Sr2CoPtN [No. 123]; r2SCAN meta-GGA (remark: metallic, and in good metals electrons carry most of the heat); B/G 1.92; vl 4.25 km/s; speed of sound (transverse waves) 2.36 km/s; Debye-averaged speed of sound 2.63 km/s; Debye temperature θD 287 K; minimum lattice thermal conductivity 0.67 W/(m·K)
Tl3VF6 [No. 166]; r2SCAN+U; m(V) 1.54 Bohr magnetons
BaPdBi2 [No. 63]; r2SCAN+rVV10; density of states at the Fermi level 0.32 per eV per atom
Fe3PtP4 [No. 6]; r2SCAN meta-GGA; per-atom electron population of the occupied Fe(3d) states 7.1; mean energy of the filled iron 3d states measured from the Fermi level -2.26 eV; per-atom electron population of the occupied Pt(5d) states 8.6; mean energy of the filled platinum 5d states measured from the Fermi level -5.18 eV; per-atom electron population of the occupied P(3p) states 3.5; mean energy of the filled phosphorus 3p states measured from the Fermi level -5.43 eV
K2PaIr3O12 [No. 5]; HSE06 hybrid DFT; calculated bandgap 0.6 eV
BaPd2Bi2 [No. 139]; r2SCAN+rVV10; imaginary part of the interband dielectric function at 0.5 eV 13; imaginary part of the interband dielectric function at 0.75 eV 21; imaginary part of the interband dielectric function at 1 eV 12; imaginary part of the interband dielectric function at 1.25 eV 15; imaginary part of the interband dielectric function at 1.5 eV 17; imaginary part of the interband dielectric function at 2 eV 11
K2YbMoO4(PO4) [Ibca]; r2SCAN meta-GGA; mean K Bader volume 20.2 Å3; mean Yb Bader volume 11.7 Å3; mean Mo Bader volume 11.4 Å3; mean P Bader volume 2.7 Å3; mean O Bader volume 16.7 Å3
Y2MgCBi [No. 123]; r2SCAN meta-GGA; CIE 1976 lightness 69; CIELAB red-green coordinate a* -2; color parameter b* -1; CIELAB chroma C* 2
AcBiTiO6 [No. 163]; HSE06 hybrid DFT; calculated smallest direct band-gap energy Eg,dir 3.34 eV; calculated band gap in the presence of spin-orbit coupling 3.31 eV; calculated minimum direct band gap with spin-orbit coupling 3.31 eV
YB5O9 (yttrium pentaborate) [No. 14]; HSE06 hybrid DFT; calculated bandgap 7.4 eV
C3H9Cl3GaOP [No. 9]; r2SCAN+rVV10; shear modulus G 4.8 GPa; Young's modulus E 12.3 GPa; Poisson coefficient 0.30; volumetric mass density 1.86 g/cm³; hydrostatic bulk modulus 9.9 GPa; elastic anisotropy (universal index) 3.0
Zr4AlGe [No. 97]; r2SCAN meta-GGA; unscreened Drude plasma energy 3.18 eV; unscreened plasma energy (minimum over polarisation directions) 3.09 eV; energy of the lowest plasmon mode 16.69 eV; absorptance averaged over the solar spectrum in the opaque limit 45 %; visible transmittance T_vis at a film thickness of 10 nm 26 %; width of the photon-energy range with hyperbolic dispersion 0.00 eV
MnCoPt6 [No. 12]; r2SCAN meta-GGA; magnetic moment 1.0 μB per atom
Cu3AmTe3 [No. 148]; r2SCAN meta-GGA; unscreened plasma frequency 1.95 eV; √⟨v_F²⟩ 2.68 ×10⁵ m/s; ρ0 × λ 37.8 ×10⁻¹⁶ Ω m²; lowest plasma frequency ωp 1.82 eV; largest intraband plasma frequency 2.18 eV; ρλ product along the best axis 31.8 ×10⁻¹⁶ Ω m²
ZrPdIn2 [No. 123]; r2SCAN meta-GGA; second-order elastic constant C11 160 GPa; second-order elastic constant C12 87.0 GPa; second-order elastic constant C13 98.4 GPa; second-order elastic constant C33 147 GPa; second-order elastic constant C44 75.6 GPa; second-order elastic constant C66 53.4 GPa
PbBeSiO4 [No. 8]; r2SCAN shifted to the HSE06 gap with spin–orbit coupling; n∞ 1.90; ion-clamped dielectric constant 3.61; refractive index n (λ = 589 nm) 1.94; static electronic birefringence 0.038; 589 nm birefringence 0.047; νd 29